Simulation summary

La12Ni5Zn in Immm | r2SCAN | number of electrons in occupied 3d states per Zn atom 10 | mean energy of the filled zinc 3d states measured from the Fermi level -6.87 eV
KAu(NO3)4 in P21/c | r2SCAN | number of electrons in occupied 3p states per K atom 6.0 | potassium 3p band centre (filled states only, valence band top at zero) -10.85 eV | number of electrons in occupied 5d states per Au atom 8.9 | gold 5d band centre (filled states only, valence band top at zero) -3.26 eV | number of electrons in occupied 2p states per N atom 1.8 | nitrogen 2p band centre (filled states only, valence band top at zero) -7.64 eV
LaInPO in No. 166 | r2SCAN | number of electrons in occupied 5p states per In atom 1.7 | indium 5p band centre (filled states only, valence band top at zero) -3.38 eV | number of electrons in occupied 3p states per P atom 3.9 | phosphorus 3p band centre (filled states only, valence band top at zero) -2.20 eV | number of electrons in occupied 2p states per O atom 4.7 | oxygen 2p band centre (filled states only, valence band top at zero) -3.62 eV
LiTl2PS4 in Fddd | r2SCAN+rVV10 | number of electrons in occupied 6s states per Tl atom 1.9 | thallium 6s band centre (filled states only, valence band top at zero) -4.12 eV | number of electrons in occupied 6p states per Tl atom 0.8 | number of electrons in occupied 3p states per P atom 2.8 | number of electrons in occupied 3p states per S atom 4.6 | sulfur 3p band centre (filled states only, valence band top at zero) -2.09 eV
FrGdMnSe₃ in No. 63 | r2SCAN+rVV10 | number of electrons in occupied 5d states per Gd atom 1.9 | number of electrons in occupied 4f states per Gd atom 7.1 | gadolinium 4f band centre (filled states only, valence band top at zero) -4.50 eV | number of electrons in occupied 3d states per Mn atom 5.4 | manganese 3d band centre (filled states only, valence band top at zero) -2.48 eV | number of electrons in occupied 4p states per Se atom 4.9
PtPTe in No. 60 | r2SCAN+rVV10 | number of electrons in occupied 5d states per Pt atom 8.9 | platinum 5d band centre (filled states only, valence band top at zero) -2.97 eV | number of electrons in occupied 3p states per P atom 3.4 | phosphorus 3p band centre (filled states only, valence band top at zero) -4.41 eV | number of electrons in occupied 5s states per Te atom 1.8 | tellurium 5s band centre (filled states only, valence band top at zero) -11.27 eV
Tl₂Al₂Sb₂O₇ in No. 164 | r2SCAN | number of electrons in occupied 6s states per Tl atom 1.8 | thallium 6s band centre (filled states only, valence band top at zero) -2.72 eV | number of electrons in occupied 6p states per Tl atom 0.6 | thallium 6p band centre (filled states only, valence band top at zero) -2.55 eV | number of electrons in occupied 3p states per Al atom 0.7 | aluminum 3p band centre (filled states only, valence band top at zero) -3.37 eV
ordered Hg₀.₅Zn₀.₅Te in No. 31 | r2SCAN+rVV10 | number of electrons in occupied 5d states per Hg atom 10 | mercury 5d band centre (filled states only, valence band top at zero) -7.04 eV | number of electrons in occupied 3d states per Zn atom 10 | zinc 3d band centre (filled states only, valence band top at zero) -7.19 eV | number of electrons in occupied 5s states per Te atom 1.9 | tellurium 5s band centre (filled states only, valence band top at zero) -11.38 eV
LiCeUSe4 in Imma | r2SCAN+rVV10 | number of electrons in occupied 4p states per Se atom 4.6 | selenium 4p band centre (filled states only, valence band top at zero) -2.78 eV
Pd₂CuAu₆ in No. 12 | r2SCAN | number of electrons in occupied 4d states per Pd atom 9.4 | mean energy of the filled palladium 4d states measured from the Fermi level -2.16 eV | number of electrons in occupied 3d states per Cu atom 9.8 | mean energy of the filled copper 3d states measured from the Fermi level -2.26 eV | number of electrons in occupied 5d states per Au atom 9.7 | mean energy of the filled gold 5d states measured from the Fermi level -4.29 eV
H₂TeO₄ in No. 14 | r2SCAN+rVV10 | number of electrons in occupied 2p states per O atom 5.0 | oxygen 2p band centre (filled states only, valence band top at zero) -2.69 eV
Na3EuTi2Nb2O12 in P1 | r2SCAN | number of electrons in occupied 5d states per Eu atom 1.1 | europium 5d band centre (filled states only, valence band top at zero) -2.89 eV | number of electrons in occupied 4f states per Eu atom 6.2 | europium 4f band centre (filled states only, valence band top at zero) -0.82 eV | number of electrons in occupied 3d states per Ti atom 1.9 | titanium 3d band centre (filled states only, valence band top at zero) -3.12 eV
CaY2ScSe4 in P2/m | r2SCAN | number of electrons in occupied 4d states per Y atom 2.2 | number of electrons in occupied 3d states per Sc atom 1.9 | mean energy of the filled scandium 3d states measured from the Fermi level -2.94 eV | number of electrons in occupied 4p states per Se atom 4.8 | mean energy of the filled selenium 4p states measured from the Fermi level -5.08 eV
Tm₂Ru₃Ge₅ in No. 72 | r2SCAN | number of electrons in occupied 5d states per Tm atom 2.1 | mean energy of the filled thulium 5d states measured from the Fermi level -3.08 eV | number of electrons in occupied 4d states per Ru atom 7.5 | mean energy of the filled ruthenium 4d states measured from the Fermi level -2.70 eV | number of electrons in occupied 4s states per Ge atom 1.3 | mean energy of the filled germanium 4s states measured from the Fermi level -9.34 eV
Ba₈RhP₃Cl₄ in No. 166 | r2SCAN+rVV10 | number of electrons in occupied 3p states per Cl atom 5.8 | chlorine 3p band centre (filled states only, valence band top at zero) -4.64 eV
CoPt₁₂In₃ in No. 123 | r2SCAN | number of electrons in occupied 5p states per In atom 2.1 | mean energy of the filled indium 5p states measured from the Fermi level -4.76 eV
Ba₃FeF₉ in No. 62 | r2SCAN+U | number of electrons in occupied 5p states per Ba atom 5.9 | barium 5p band centre (filled states only, valence band top at zero) -8.78 eV | number of electrons in occupied 3d states per Fe atom 5.5 | iron 3d band centre (filled states only, valence band top at zero) -4.95 eV | number of electrons in occupied 2p states per F atom 5.8 | fluorine 2p band centre (filled states only, valence band top at zero) -1.62 eV
Sc₂BiS in No. 160 | r2SCAN | number of electrons in occupied 3p states per S atom 4.7 | mean energy of the filled sulfur 3p states measured from the Fermi level -5.38 eV
Sc₂ZnGa₈ in No. 123 | r2SCAN | number of electrons in occupied 3d states per Sc atom 2.1 | mean energy of the filled scandium 3d states measured from the Fermi level -2.39 eV | number of electrons in occupied 3d states per Zn atom 9.9 | mean energy of the filled zinc 3d states measured from the Fermi level -8.36 eV | number of electrons in occupied 4s states per Ga atom 1.2 | mean energy of the filled gallium 4s states measured from the Fermi level -6.37 eV
SrLa2InO in P4/mmm | r2SCAN+rVV10 | number of electrons in occupied 5d states per La atom 2.1 | mean energy of the filled lanthanum 5d states measured from the Fermi level -1.88 eV | number of electrons in occupied 4f states per La atom 0.1 | mean energy of the filled lanthanum 4f states measured from the Fermi level -2.54 eV | number of electrons in occupied 5s states per In atom 1.3 | mean energy of the filled indium 5s states measured from the Fermi level -5.29 eV
MnCoIr₆ in No. 123 | r2SCAN | number of electrons in occupied 3d states per Mn atom 5.6 | mean energy of the filled manganese 3d states measured from the Fermi level -3.02 eV | number of electrons in occupied 3d states per Co atom 7.6 | mean energy of the filled cobalt 3d states measured from the Fermi level -2.79 eV | number of electrons in occupied 5d states per Ir atom 7.9 | mean energy of the filled iridium 5d states measured from the Fermi level -3.62 eV
RbScIn₂Br₆ in No. 148 | r2SCAN+rVV10 | number of electrons in occupied 4p states per Rb atom 6.0 | rubidium 4p band centre (filled states only, valence band top at zero) -9.95 eV | number of electrons in occupied 3d states per Sc atom 1.5 | number of electrons in occupied 5s states per In atom 1.9 | indium 5s band centre (filled states only, valence band top at zero) -2.09 eV | number of electrons in occupied 5p states per In atom 0.8
Y₂Ru₂Zn₁₅ in No. 166 | r2SCAN | number of electrons in occupied 4d states per Y atom 2.8 | mean energy of the filled yttrium 4d states measured from the Fermi level -2.11 eV | number of electrons in occupied 4d states per Ru atom 7.8 | mean energy of the filled ruthenium 4d states measured from the Fermi level -2.10 eV | number of electrons in occupied 3d states per Zn atom 10 | mean energy of the filled zinc 3d states measured from the Fermi level -7.66 eV
FrBaPS4 in Pnma | r2SCAN+rVV10 | number of electrons in occupied 5p states per Ba atom 6.0 | barium 5p band centre (filled states only, valence band top at zero) -12.01 eV | number of electrons in occupied 3p states per P atom 2.8 | number of electrons in occupied 3p states per S atom 4.9 | sulfur 3p band centre (filled states only, valence band top at zero) -1.98 eV